With GFN1-xTB (tight binding), we obtain for PtSnZr2S8 [C2/m, monoclinic] (+1.2% isotropic strain within the (100) plane) (remark: doubtful: the gap is so narrow that the bands may be inverted) a mean electron mass of 0.53 m_e.

With PBEsol, we obtain for ordered Mg0.5Zn0.5O [P3m1, trigonal] (ε_biax = +3% in the (0001) plane, all other strains zero) a mean electron mass of 0.24 m_e.

With LAK, we obtain for Al3BN4 [Pm, monoclinic] a mean electron mass of 0.39 m_e.

Calculations on ordered Ga0.75Al0.25N [P3m1, trigonal] (+1% isotropic strain within the (0001) plane) with PBE yield a mean electron mass of 0.18 m_e.

Calculations on ScYN2 [I41/amd, tetragonal] with LAK yield a mean electron mass of 0.25 m_e.

With PBE, we obtain for SnSi7C8 [P3m1] a mean electron mass of 0.39 m_e.

Calculations on ordered In0.75Al0.25P [Amm2, orthorhombic] (under uniaxial strain of +2% in the [010] direction) with PBE yield a mean electron mass of 0.08 m_e.

Calculations on Hf4Zr2SiGeO16 [P-4m2] with PBE yield a mean electron mass of 0.55 m_e.